Formula, Symmetry, Case, Functional, Remark, Surface energy [J/m2]
KTaN2, #122, "(110) face, 6.1-Å-thick slab", r2SCAN+rVV10, -, 1.97
NaNdSe2, #166, "(11-20) face, 8.4-Å-thick slab", SevenNet-l3i5 (machine-learned potential), -, 0.64
PtAl3, #62, "(100) face, 10.2-Å-thick slab", r2SCAN+rVV10, -, 1.80
Ag5Al, #164, "(11-20) face, 8.7-Å-thick slab", EAM (force field), -, 1.09
Zr2Ta2WC5, C2/m, "(100) surface, 9.2 Å film", PET-MAD-S 1.6 (machine-learned potential), -, 3.52
Ga5AlN3As3, #157, "(10-10) face, 5.3-Å-thick slab", DFT-r2SCAN, -, 0.33
Au2AgZn, P4/mmm, "(110) surface, 8.5 Å film", DFT-PBEsol, -, 1.08
RhPt2Zn, I4/mmm, "(100) surface, 5.8 Å film", PET-OMat-S (machine-learned potential), -, 1.77
SrIr2In2, I4/mmm, "(100) surface, 9.0 Å film", r2SCAN+SOC, doubtful: it includes the strain energy of another functional's geometry, 1.08
NiAgCu3, #160, "(11-20) face, 6.5-Å-thick slab", DFT-PBEsol, -, 1.64
FrLiPo, #129, "(100) face, 12.9-Å-thick slab", DFT-HSE06, -, 0.22
Pd2AuBi, #225, "(110) face, 4.6-Å-thick slab", PET-OMat-S (machine-learned potential), -, 0.66